orthorhombic GaIn3Sb2As2 (Pmm2, #25) / PET-OMat-S+D3(BJ) (machine-learned potential) / mixing energy relative to GaIn3As4 and GaIn3Sb4 in the Pmm2 structure 16.26 meV per atom